Simulation summary

optB88-vdW//rev-vdW-DF2 run on the reaction CH2CHCHCH2O* → CH2CHCHCHO* + H* on Ir(211) (remark: the same calculation in rev-vdW-DF2 missed its lab check) finished: intrinsic activation energy of the surface step, from the adsorbed reactant = 0.76 eV
RPBE//rev-vdW-DF2 run on step Al(CH3)(ad) + H(ad) → CH4(ad) + Al(ad) on the W (110) facet finished: transition-state energy relative to the separately adsorbed reactants = 2.04 eV
RPBE ΔSCF on r2SCAN+rVV10 geometries run on clean NiSi(010) slab (Miller indices referred to the Pnma cell with b shortest), Ga atom (in CH3Ga; bonded to C, and to 2 Ni and 2 Si of the surface) of reacted GaMe3 (split into CH3Ga (on Ni and Si) and 2 × CH3 (on Si)), adsorbed at a surface density of 0.89 × 10¹⁴ per cm² (remark: its lab check passed, but had no case like this; the thin slab distorts; the surface is metastable, as it has a lower form; its calibration, in a metal, may not carry over; other products may be lower) finished: binding energy Eb of the gallium 2p3/2 level with respect to the Fermi energy after calibration to one experimental line = 1116.18 eV
B2GP-PLYP-D3(BJ)//ωB97X-D3(BJ) run on dissociative electron attachment to gas-phase CHClBr2 yielding CHClBr⁻ + Br (remark: not checked against measurements) finished: 0 K thermochemical threshold energy = 1.01 eV
ωB97M-V//ωB97X-D3(BJ) run on dissociation of HfClBr3⁻ into HfBr3⁻ and Cl in the gas phase (remark: not checked against measurements) finished: ΔE of dissociation at 0 K = 5.16 eV
r2SCAN meta-GGA run on GaP (space group F-43m), Mn on Ga's site at the coherent twin boundary on (111), a rotation twin, charge -1 finished: magnetic moment of Mn at the site nearest the fault plane = 4.26 Bohr magnetons, local magnetic moment on Mn in the bulk-like region away from the fault = 4.26 Bohr magnetons
scalar-relativistic PBE0 run on an isolated pair of neutral Zn and Br atoms, lowest electronic state found, relative to the separate atoms (remark: not checked against measurements) finished: interaction energy at a separation of 0.25 Å = 10652.0 eV, interaction energy at a separation of 0.3 Å = 6985.8 eV, interaction energy at a separation of 0.35 Å = 4616.4 eV, interaction energy at a separation of 0.4 Å = 3192.0 eV, interaction energy at a separation of 0.45 Å = 2294.7 eV, interaction energy at a separation of 0.5 Å = 1672.1 eV
HSE06 on r2SCAN geometries run on amorphous InGaZnO4 of low density (5.53 g/cm³), O atom (bonded to 2 In and 1 Zn; 2.02 Å from the defect) at interstitial H (charge +1; as a hydroxyl; nearest metals Zn at 2.4 Å, Zn at 2.4 Å, Zn at 2.4 Å, Ga at 2.4 Å and In at 2.7 Å) (remark: such values missed their lab check; a learned potential made the glass) finished: ¹⁷O quadrupolar coupling constant C_Q = 4.52 MHz
B2GP-PLYP-D3(BJ)//ωB97X-D3(BJ) run on gaseous ZrCl4(OH2), name: aquatetrachlorozirconium (remark: not checked against measurements) finished: IP_vert = 11.23 eV, adiabatic ionisation energy = 10.15 eV, vertical EA = 0.77 eV, electron affinity E(optimized neutral) − E(optimized anion) = 1.34 eV, anion VDE = 1.95 eV
harmonic transition-state theory on r2SCAN+rVV10//rev-vdW-DF2 run on MoO2F2* + B* → MoO2F* + BF* on Mo(110) predosed to 23.2 B per nm², in-plane cell area 1.12 nm² (remark: the same calculation in rev-vdW-DF2 missed its lab check on clean surfaces' barriers; may be too fast, as any rise to the separated fragments isn't counted) finished: log10 of the forward rate constant in s⁻¹ at 200 °C, per site at unit coverages = 5.3, log10 of the forward rate constant in s⁻¹ at 300 °C, per site at unit coverages = 6.5, log10 of the forward rate constant in s⁻¹ at 400 °C, per site at unit coverages = 7.4
CCSD(T)//PBE0-D3(BJ) run on gas-phase reaction P(SiMe3)Cl2 → PCl2 + SiMe3 finished: BDE at 298 K = 282.0 kJ mol⁻¹
r2SCAN-D4//ωB97X-D3(BJ) run on gas-phase dissociative ionization e⁻ + ZrCp(NMe2) → Zr(NMe2) + Cp⁺ + 2 e⁻ (remark: not checked against measurements; a ground state's spin is unsure) finished: 0 K thermochemical threshold energy = 12.68 eV
optB88-vdW//PBE0-D3(BJ) run on gas-phase reaction Al(N(CH3)2)2(MeCp) → Al(cyclo[C(CH2)CHCHCHCH])(N(CH3)2) + HN(CH3)2 (remark: not checked against measurements) finished: enthalpy of reaction at 298 K = 210.3 kJ mol⁻¹
r2SCAN meta-GGA run on tungstenite (tungsten disulphide) (space group P63/mmc, #194), H interstitial defect complexed with a S vacancy (H_i–V_S), 2H polytype, at the measured lattice, charge +1, C3v symmetry, local vibrational mode: the highest of 2 finished: Δω_harm (H→D at the defect) = -321.9 cm⁻¹, H/D wavenumber ratio in the harmonic approximation on deuteration of the defect = 1.410
HSE06 ΔSCF on r2SCAN+rVV10 geometries run on amorphous SiO2 with 4.1 OH per nm², C atom (in a molecule with no bond to the surface; bonded to 3 H and C) of intact adsorbed EtOH, coverage 0.69 per nm² (remark: its lab check passed, but had no case like this; one small patch, and a learned potential made the glass; the surface is metastable, as it has a lower form) finished: binding energy Eb of the carbon 1s level with respect to the vacuum level of the surface without adsorbates (calibrated to one measured line) = 290.28 eV
optB88-vdW//rev-vdW-DF2 run on adlayer of SiF on the Si-terminated (111) surface of C54 TiSi2, in-plane cell area 1.36 nm² (remark: not checked against measurements; at best metastable in rev-vdW-DF2) finished: Ē_f per adsorbate (θ = 5.9 nm⁻², zero of energy: HF(g), SiH4(g), H2(g)) = -1.43 eV
r2SCAN ΔSCF run on α-aluminum oxide, Ga dopant on an Al site (GaAl), charge 0, atom: Al with 6 O at 1.85 to 1.97 Å, 3.5 Å from the defect (remark: such values missed their lab check, which had only other elements) finished: Al 2p binding energy shift with respect to the pristine bulk = -0.04 eV, Al 2p initial-state CLS vs. defect-free bulk = -0.03 eV, final-state relaxation contribution to the Al 2p BE shift from the perfect-lattice value = -0.01 eV
a collision-limit estimate on ωB97M-V//PBE0-D3(BJ) with Lindemann falloff run on the gas-phase reaction Al(CH3CH(CH2)CH3)2(hfac) → Al(CH3CH(CH2)CH3)(CH3CHCH2)(hfac) + CH3, hfac: hexafluoroacetylacetonate (remark: not checked against measurements) finished: common logarithm of an upper bound to k in s⁻¹ at 300 °C, N2 bath gas at 100 Pa = -4.8
ωB97M(2) with measured sublimation enthalpies run on reaction Ru(MeCp)2(g) + 12 O2(g) → Ru(s) + 12 CO2(g) + 7 H2(g) (remark: the same calculation in ωB97M-V missed its lab check) finished: reaction enthalpy ΔH at T = 298 K = -49.21 eV
transition-state theory on optB88-vdW//r2SCAN+rVV10 run on bare Co(0001), reaction Ru(tmm)(CO)3 → C7H5O3Ru* + H* (by C-H scission; Ru(tmm)(CO)3 = tricarbonyl(trimethylenemethane)ruthenium) at a full inhibitor layer of ethanol (bound by EtOH → C2H5O* + ½ H2; 5.4 per nm²), 1.47 nm² cell, gas at 10 Pa (remark: not checked against measurements; an unconfirmed saddle; the inhibitors move aside, over an unknown barrier; with estimated vibrations) finished: Arrhenius activation energy referenced to the adsorbed state at 250 °C = 1.49 eV, log10[k(250 °C)/s⁻¹] for the adsorbed precursor state reacting = -2.1, log10 of the rate constant of the reverse reaction in s⁻¹ at 250 °C = 11.0, decadic logarithm of the reaction probability per incident molecule at 250 °C = -16.1
HISS run on beta-Si3N4 (space group P63/m), N on Si's site, net spin 1 μB at charge +2 and 0 μB at charge +1 finished: ΔQ (+2/+1) = 4.34 amu^½ Å, max. atomic displacement, +2/+1 = 0.73 angstrom
scalar-relativistic CCSD(T) run on single gas-phase pair of neutral P and Sc atoms, lowest-energy state found, with respect to the isolated atoms (remark: not checked against measurements; less sure, as one determinant describes the pair poorly) finished: interaction energy at a separation of 0.3 Å = 2746.5 eV, interaction energy at a separation of 1.3 Å = 19.71 eV
r2SCAN+rVV10 run on magnesium- and titanium-codoped wurtzite GaN, with 16.7% and 16.7% of cation sites occupied, respectively, 0 GPa, Ga32Mg8Ti8N48 quasirandom supercell, single configuration (remark: this method missed its lab check) finished: electronic dielectric constant in the basal plane = 5.79, ε∞,∥ = 6.02
DD-r2SCAN run on C (carbon) (space group Fd-3m, #227), H interstitial defect complexed with substitutional Al (H_i–Al_C), ground-state configuration in each charge state (remark: the pair may not be bound) finished: lowest principal value of the force dipole tensor at defect charge q = -1, Fermi level at the top of the valence band (positive when it dilates the crystal) = 32.0 eV, intermediate principal value of the elastic dipole tensor (positive = expansive) for charge state -1, Fermi level at the VBM = 35.4 eV, highest principal component of the elastic dipole tensor, P_max (charge state -1, Fermi level at the valence band maximum, positive for expansion of the host) = 65.3 eV